According to HSE06 ΔSCF on r²SCAN geometries, the O atom (of those within 4 Å) whose 1s level changes most at an O vacancy holding one H (charge -1; with two electrons trapped on metals) in amorphous 10:1:1 indium-gallium-zinc oxide (remark: not checked against measurements; a learned potential made the glass; most sites may ionize in a larger cell; some sites aren't minima in HSE06; some sites include a lasting rearrangement of the glass; most sites are probably less stable than at charge +1) has a scatter (1σ) of the core-level O 1s binding-energy shift (over 23 sites) of 0.37 eV.

At the r²SCAN ΔSCF level, the O atom (of those within 4 Å) whose 1s level changes most at an O vacancy holding one H (charge +1) in amorphous InGaZnO4 of low density (4.75 g/cm³) (remark: not checked against measurements; a learned potential made the glass; some sites include a lasting rearrangement of the glass) shows a scatter (1σ) of the core-level O 1s binding-energy shift (over 24 sites) of 0.35 eV.